Simulation summary

formula, method, remark, Ed for hopping along the lower side of the step edge [eV], "step-down diffusion barrier via the hopping mechanism, relative to the upper-edge site [eV]", "step-edge exchange barrier for downward transport, referenced to the adatom at the upper edge [eV]"
a single Nb adatom at a B step (with a triangular microfacet) of Ti(0001), r²SCAN+rVV10, "this method missed its lab check on barriers; the adatom is metastable, as it's lower once it enters or rearranges the surface", 0.372, 1.468, 0.307